Simulation summary

formula & space group & functional & result \\
\hline
V$_{26}$Hf & Im$\bar{3}$m, #229 & r2SCAN & shear elastic modulus 56 GPa; tensile modulus 149 GPa \\
Ba5In2Ga2Sn4Br2 & R-3m & r2SCAN+rVV10 & bulk elastic modulus 32 GPa \\